Crystal  Case  Functional  Remark  Result
antipolar o-Hf0.5Zr0.5O2 (010) film (Pbca, freestanding, 6 cation layers thick)  indexed using lattice parameters 10.0, 5.2 and 5.1 Å, alternating planes of hafnium and zirconium, uptake of 2 HF per 51 Å² cell on each face  r2SCAN+rVV10  not checked against measurements  specific surface energy (mean of both faces, relative to the crystal and free HF at 0 K) 0.29 J/m^2; relative energy ΔE taking the bulk m-phase (P21/c) and isolated HF at 0 K as zero 97.7 meV per cation; relative energy of the parent bulk polymorph, referenced to bulk monoclinic P21/c 21.6 meV per cation
a free-standing (101) film of 8 cation layers cut from tetragonal (P42/nmc) HfO2  indexed on a 3.6 × 3.6 × 5.2 Å cell, with 4 × (O replaced by 2 F) on each face per 45 Å² cell  one-shot HSE06 on r2SCAN+rVV10 orbitals and geometries  not checked against measurements; it may have no barrier to the lower form; only metastable  specific surface energy (mean of both faces, relative to the crystal and free HF and H2O at 0 K) -1.00 J/m^2; relative energy ΔE with the bulk m-phase (P21/c) and isolated HF and H2O at 0 K as reference states -19.5 meV per cation; ionization energy shift with respect to the bare film (referenced to the bulk band edge, average of both faces) 2.34 eV
a free-standing (210) film of 4 cation layers cut from brookite (Pbca) TiO2  indexed on a 9.2 × 5.4 × 5.1 Å cell, with 4 HF taken up on each face per 73 Å² cell  r2SCAN on r2SCAN+rVV10 geometries  not checked against measurements  specific surface energy (mean of both faces, relative to the crystal and free HF at 0 K) -0.50 J/m^2; binding energy per adsorbed HF relative to the pristine film (negative for favorable binding) -1.603 eV
a free-standing (10-10) film of 12 cation layers cut from α (corundum, R-3c) Al2O3  indexed on a 4.8 × 4.8 × 13.0 Å cell, with 2 × (3 O replaced by 2 N) on each face per 62 Å² cell  r2SCAN+rVV10  not checked against measurements  specific surface energy (mean of both faces, relative to the crystal and free NH3 and H2O at 0 K) 5.92 J/m^2; energy relative to the bulk α (corundum, R-3c) phase and free NH3 and H2O at 0 K 948.4 meV per cation; reaction energy ΔE of the bare slab with NH3, giving off H2O, per 3 O removed and 2 N incorporated (ΔE < 0 favourable) 6.270 eV; absolute electrostatic potential energy difference between the vacuum regions on either side of the slab 0.00 eV